* AlGaTi(001) surface [I4_1/amd], 12.0 Å film: DFT-LDA density of electronic states g(E) within roughly 0.2 eV on either side of the Fermi level 0.471 states/eV per atom
* VNbB(001) surface [I4/mmm], 19.5 Å film: rVV10+SOC density of electronic states g(E) within roughly 0.2 eV on either side of the Fermi level 0.714 states/eV per atom
* Co2LaAs2(101) surface [I4/mmm], 11.2 Å film: DFT (PBEsol) density of electronic states g(E) within roughly 0.2 eV on either side of the Fermi level 0.628 states/eV per atom, spin polarization around the Fermi energy 7.78 %, maximum atom-resolved spin moment 0.759 μ_B
* D024 Pt3Ti(0001) surface [P6_3/mmc], 6.7 Å film: optB86b-vdW density of electronic states g(E) within roughly 0.2 eV on either side of the Fermi level 0.711 states/eV per atom